At the PBEsol ΔSCF on r2SCAN+rVV10 geometries level, a surface O atom (bonded to 3 Hf, and to In of the adsorbate; 3.2 Å below the adsorbate-free surface's top heavy atom) beside intact adsorbed InMe3 on amorphous HfO2 with 6.7 F per nm² (coverage 0.84 per nm²) (remark: its lab check passed, but had no case like this; one small patch, and a learned potential made the glass; the surface is metastable, as it has a lower form) shows an O 1s binding energy (referenced to the vacuum level of the adsorbate-free surface, calibrated to one measured line) of 536.26 eV and an oxygen 1s core-electron binding energy shift (ΔCEBE) from the same level in the substrate of 0.48 eV.
At the HSE06 ΔSCF on r2SCAN+rVV10 geometries level, a C atom (in a molecule with no bond to the surface; bonded to 3 H and C; one of 3 alike) of intact adsorbed Sb(OEt)3 on α-cristobalite SiO2(101) with 4.9 single silanols per nm² (coverage 0.61 per nm²) (remark: its lab check passed, but had no case like this; less sure, as electrons probably drifted into a level that the hole pulls down) shows a C 1s binding energy (referenced to the vacuum level of the adsorbate-free surface, calibrated to one measured line) of 290.43 eV.
According to PBEsol, the band of the wag of CH2 bonded to C and three Ru (one mode per cell) at the reacting site before the step ZnEt* → Zn* + Et* (earlier: ZnEt2 dissociates at its bond to Et) on bare Ru(0001) surface (computational cell 1.0 nm² in area) (remark: not checked against measurements) has an IR intensity per cell with the field normal to the surface of 0.1 km/mol.